First-principles data

* clean, distorted cubic TaN(100) surface, surface Ta atom (bonded to 5 N, and to O of the adsorbate; 0.6 Å below the adsorbate-free surface's top heavy atom) beside reacted acetic acid (split into C2H3O (on Ta) and OH (on Ta)), coverage 0.65 per nm²: PBEsol ΔSCF on r²SCAN+rVV10 geometries (remark: its lab check passed, but had no case like this; the thin slab distorts; the surface is metastable, as it has a lower form; the slab is probably too thin, so it may be 0.4 eV off; its calibration, in a metal, may not carry over; other products may be lower) Ta 4f7/2 binding energy (referenced to the Fermi level, calibrated to one measured line) 23.71 eV
* bare Ta(110), surface Ta atom (bonded to 10 Ta, and to O and C of the adsorbate; level with the adsorbate-free surface's top heavy atom) beside reacted acetic acid (split into C2H3O (on Ta) and OH (on Ta)), coverage 0.81 per nm²: PBEsol ΔSCF on r²SCAN+rVV10 geometries (remark: other products may be lower) Ta 4f7/2 binding energy (referenced to the Fermi level, calibrated to one measured line) 22.10 eV, binding energy offset of the tantalum 4f7/2 photoemission peak from the substrate's own peak 0.53 eV
* OH-terminated amorphous Al₂O₃ (7.2 OH nm⁻²), Ta atom (in C10H31N5Ta; bonded to 5 N, and to O of the surface) of reacted Ta(NMe2)5 (turned into C10H31N5Ta (with H from the slab, on O)), coverage 0.45 per nm²: PBEsol ΔSCF on r²SCAN+rVV10 geometries (remark: its lab check passed, but had no case like this; one small patch, and a learned potential made the glass; the surface is metastable, as it has a lower form; its calibration, in a metal, may not carry over; other products may be lower; less sure for a transition metal in a compound) EB(Ta 4f7/2) (adsorbate-free surface E_vac = 0, calibrated to one experimental line) 29.28 eV
* SiO₂(101) (α-cristobalite, single SiOH: 4.9 nm⁻²), Ta atom (bonded to 5 Cl, and to O of the surface) of intact adsorbed TaCl5, coverage 0.61 per nm²: r²SCAN ΔSCF on r²SCAN+rVV10 geometries (remark: its lab check passed, but had no case like this; its calibration, in a metal, may not carry over; less sure for a transition metal in a compound) EB(Ta 4f7/2) (adsorbate-free surface E_vac = 0, calibrated to one experimental line) 33.04 eV
* bare NiSi(010), in the setting Pnma, whose b is the shortest axis, Ta atom (bonded to 5 Cl, and to 2 Ni and Si of the surface) of intact adsorbed TaCl5, coverage 0.89 per nm²: PBEsol ΔSCF on r²SCAN+rVV10 geometries (remark: its lab check passed, but had no case like this; the thin slab distorts; the surface is metastable, as it has a lower form; its calibration, in a metal, may not carry over; at best metastable, as a reacted form is lower; less sure for a transition metal in a compound) Ta 4f7/2 binding energy (referenced to the Fermi level, calibrated to one measured line) 24.63 eV